First-principles data

When an O vacancy with 2 N in place of 2 O beside it near the interface of amorphous Al2O3 on β-Ga2O3(-201) (1.1 Å into the β-Ga2O3 from interface 1) is calculated with HSE06 hybrid DFT (remark: one site in one model; shallow levels aren't counted; involves a charge at which two N have bonded as N2 or its anion; the defect moves or rebonds away from this site; includes a wider rearrangement of the stack; a broken-symmetry spin state), the thermodynamically stable charge state with Fermi level at the valence band edge of β-Ga2O3 is 6 e and the most stable charge state q with Fermi level at the conduction-band minimum of β-Ga2O3 is -2 e.
When H_i near the amorphous-SiO2/β-Ga2O3(-201) heterointerface (0.1 Å into the β-Ga2O3 from interface 2, bonded to 1 O at charge +1, bonded to 1 Ga at charge -1) is calculated with TASK (remark: one site in one model; shallow levels aren't counted; its depth differs with its charge), the thermodynamically stable charge state with Fermi level at the valence band edge of β-Ga2O3 is 1 e and the most stable charge state q with Fermi level at the conduction-band minimum of β-Ga2O3 is -1 e.